First-principles data

Formula  Symmetry  Theory  Atomic volume [A^3/atom]
Br$_6$HPa  P$\bar{1}$  r2SCAN+rVV10  31.4
Al$_4$MnPt$_2$  R$\bar{3}$m  r2SCAN meta-GGA  15.4